Computed values

Compound & Space group & Case & Theory & Remark & Result \\
\hline
LaGa2 & Fd-3m & Pb substituting for Ga, 3.12% Pb & MS-PBEl & - & density of states within about 0.4 eV of the Fermi energy 0.534 states/eV per atom \\
ilmenite-type CuVO3 & R-3 & silver on the vanadium site (Ag_V), 1 in 8 & r2SCAN+rVV10 & doubtful: the moment doesn't fit the electron count, so bands are partly filled on this k-mesh & M_tot per cell 0.729 Bohr magnetons; largest on-site spin moment 0.484 Bohr magnetons \\
NiTaO4 & I4_1md & (100) surface, 9.8 Å film & r²SCAN & doubtful: two programs disagree under PBEsol & largest on-site spin moment 1.587 Bohr magnetons \\
Cd6ZnS4Se3 & R3m & neutral cadmium vacancy (V_Cd) (site 4 of 6), 42-atom cell & r²SCAN & - & average nearest-neighbor outward relaxation at the defect site -0.073 Å; largest displacement of a host atom 0.135 Å \\
V2CS & R-3m & neutral S vacancy, 28-atom cell & r2SCAN+D3(BJ) & - & density of states within about 0.4 eV of the Fermi energy 0.691 states/eV per atom \\
ZrSn4S2Se8 & P3m1 & neutral selenium vacancy (V_Se) (site 5 of 8), 45-atom cell & r2SCAN+D3(BJ) & - & average nearest-neighbor outward relaxation at the defect site 0.071 Å; largest displacement of a host atom 0.537 Å \\
RhAg2Zn5 & I4/mmm & (100) surface, 3.9 Å film & r²SCAN & - & E_surf 1.2 J/m² \\
Sc3Pt3CuGe2 & P-62m & (10-10) surface, 22.7 Å film & HISS & doubtful: it includes the strain energy of another functional's geometry & E_surf 2.0 J/m² \\
Si2C & I-4m2 & arsenic on the silicon site (As_Si) (next to 4 C), 1 in 20 & TM & - & density of states within about 0.4 eV of the Fermi energy 0.175 states/eV per atom \\
GeSiN2O & Cc & - & PBEsol & - & median of the energy distribution of optical transitions 9.554 eV \\
Ga5AlAs2Sb4 & Pmm2 & neutral gallium vacancy (V_Ga) (site 3 of 5), 24-atom cell, from the pure elements & HSE06 & doubtful: it includes the strain energy of another functional's geometry & defect formation energy 3.0 eV \\
Zr3CoPtNiAl3 & P3 & - & optB88-vdW & doubtful: the average over energy may be far from the value at the Fermi level itself, and can even change the other way & density of states within about 0.4 eV of the Fermi energy 0.493 states/eV per atom \\
Cu2O & P4_32_12 & (100) surface, 3.7 Å film & HISS & doubtful: it includes the strain energy of another functional's geometry & E_surf 1.0 J/m² \\
MgRh2In & P4/mmm & neutral Mg vacancy, 32-atom cell & PBEsol & - & density of states within about 0.4 eV of the Fermi energy 0.504 states/eV per atom \\
CaNi4O8 & R-3m & - & LDA & - & density of states within about 0.4 eV of the Fermi energy 0.626 states/eV per atom; spin polarization around the Fermi energy 27.50 %; largest on-site spin moment 1.032 Bohr magnetons \\
SrCa2MgAu4 & R-3m & (10-10) surface, 4.3 Å film & HSE06 & doubtful: it includes the strain energy of another functional's geometry & E_surf 0.7 J/m² \\
Ba3Fe2PbO9 & P-3m1 & neutral oxygen vacancy (V_O) (next to 2 Fe), 30-atom cell & PBEsol & - & density of states within about 0.4 eV of the Fermi energy 0.293 states/eV per atom; spin polarization around the Fermi energy -22.78 %; M_tot per cell 13.77 Bohr magnetons; largest on-site spin moment 2.663 Bohr magnetons \\
Th2Al2C3 & Pnnm & (010) surface, 11.5 Å film & PET-MAD-S 1.6 (machine-learned potential) & - & E_surf 2.2 J/m² \\
TaMoS3Se & R3m & neutral selenium vacancy (V_Se), 24-atom cell, from the pure elements & rVV10 & - & defect formation energy 2.8 eV \\
ScTiGe4 & Amm2 & (010) surface, 7.5 Å film & PBEsol & - & E_surf 1.6 J/m² \\
SrMgAu2Ga2 & P-3m1 & (10-10) surface, 15.4 Å film & PBEsol & - & density of states within about 0.2 eV of the Fermi energy 0.467 states/eV per atom \\
ScHfIr2 & - & slab cut parallel to the (100) plane, about 9 Å thick ({110} on the underlying cubic axes), with Rh for the outermost Ir & HSE06 & doubtful & density of states within about 0.2 eV of the Fermi energy 0.496 states/eV per atom \\
CaPbHf2O6 & Imm2 & neutral O vacancy (site 1 of 3), 40-atom cell, from the pure elements & HSE06 & - & defect formation energy 6.0 eV \\
Ba2HfFeO6 & Fm-3m & nitrogen on the oxygen site (N_O), 1 in 18 & r²SCAN & doubtful: it includes the strain energy of another functional's geometry & substitution energy E_sub 4.5 eV \\